{"compound": "Mo-Al compound Mo3Al", "space_group": "Pm-3n, No. 223", "system": "Cr3Si prototype, [110] tensile loading, all other stresses zero", "method": "RPBE", "remark": "the same calculation in r2SCAN missed its lab check", "ideal strength in tension (first peak of the true stress vs. strain curve) [GPa]": 28.0}
{"compound": "wolfram (W)", "space_group": "Im-3m, No. 229", "system": "ordered Se-for-W substitution (1 per 16 W sites), neutral W15Se supercell, space group Pm-3m, uniaxial tension along [100], transverse stresses relaxed", "method": "DFT-r2SCAN", "remark": "not checked against measurements; earlier instabilities weren't tested", "ideal strength in tension (first peak of the true stress vs. strain curve) [GPa]": 26.6, "engineering strain corresponding to the ideal tensile strength [%]": 15, "relative change in ideal tensile strength (ITS) compared with the undoped material [%]": -17.6}
{"compound": "copper (Cu)", "space_group": "Fm-3m, No. 225", "system": "ordered S-for-Cu substitution (1 per 16 Cu sites), Cu15S, no net charge, symmetry Im-3m, stretched along [110], other stresses zero", "method": "DFT-r2SCAN", "remark": "not checked against measurements; earlier instabilities weren't tested", "ideal strength in tension (first peak of the true stress vs. strain curve) [GPa]": 4.30, "engineering strain corresponding to the ideal tensile strength [%]": 7.5, "relative change in ideal tensile strength (ITS) compared with the undoped material [%]": -20.8}
{"compound": "potassium tantalum oxide (KTaO3)", "space_group": "Pm-3m, No. 221", "system": "cubic perovskite, uniaxial tensile stress along [111], all other stress components zero", "method": "DFT-r2SCAN", "remark": "this method missed its lab check; run without spin, though a magnetic state lies lower at the highest stress; in r2SCAN an instability sets in before the peak", "ideal strength in tension (first peak of the true stress vs. strain curve) [GPa]": 76.9, "theoretical strength as a fraction of the modulus of elasticity E": 0.279}